Computed values

Task: estimate the rev-vdW-DF2 result for AlFI2 adsorbate on Al3Ti(110), Al-terminated (remark: this method missed its lab check).
Answer: energy of adsorption (negative = exothermic) -2.40 eV and formation energy referenced to solid Al and gas-phase HF, HI and H2 -5.44 eV